{"compound": "SnHg2ZnTe4", "space_group": "Pmm2", "method": "DFT (PBEsol)", "ΔHf [eV per atom]": -0.1}
{"compound": "tetragonal VMo5Ni2", "space_group": "No. 115", "method": "PET-OMat-S (machine-learned potential)", "ΔHf [eV per atom]": 0.0}
{"compound": "trigonal Ag2InGaO4", "space_group": "No. 164", "method": "r2SCAN meta-GGA", "ΔHf [eV per atom]": -1.3}
{"compound": "monoclinic CaSbN", "space_group": "No. 11", "method": "DFT (PBEsol)", "ΔHf [eV per atom]": -0.6}
{"compound": "hexagonal SrPdO3", "space_group": "No. 186", "method": "SevenNet-0 (machine-learned potential)", "ΔHf [eV per atom]": -1.4}
{"compound": "trigonal AgInS2", "space_group": "No. 156", "method": "r2SCAN meta-GGA", "ΔHf [eV per atom]": -0.5}
{"compound": "tetragonal Sc2SbSe", "space_group": "No. 123", "method": "TPSS", "ΔHf [eV per atom]": -1.3}
{"compound": "monoclinic Ga5P2As3", "space_group": "No. 5", "method": "r2SCAN meta-GGA", "ΔHf [eV per atom]": -0.5}
{"compound": "rhombohedral TiSi5C6", "space_group": "No. 146", "method": "DFT (PBEsol)", "ΔHf [eV per atom]": -0.2}
{"compound": "ZrTi2Ag", "space_group": "P4/mmm", "method": "r2SCAN+rVV10", "ΔHf [eV per atom]": 0.0}
{"compound": "rhombohedral Cd2Fe3Si", "space_group": "No. 166", "method": "r2SCAN meta-GGA", "ΔHf [eV per atom]": 0.1}
{"compound": "Ba5Se4Te", "space_group": "I4/m", "method": "WC", "remark": "doubtful: it includes the strain energy of another functional's geometry", "ΔHf [eV per atom]": -2.0}
{"compound": "rhombohedral MgInCu3Ag", "space_group": "No. 160", "method": "WC", "remark": "doubtful: it includes the strain energy of another functional's geometry", "ΔHf [eV per atom]": -0.1}
{"compound": "monoclinic BeAlSiP3", "space_group": "No. 9", "method": "PET-OMat-S+D3(BJ) (machine-learned potential)", "ΔHf [eV per atom]": -0.4}
{"compound": "LaY2Cu3O6", "space_group": "C2/m", "method": "r2SCAN meta-GGA", "ΔHf [eV per atom]": -2.6}
{"compound": "ZnCd3Sb4P4", "space_group": "P1", "method": "SG4", "ΔHf [eV per atom]": 0.0}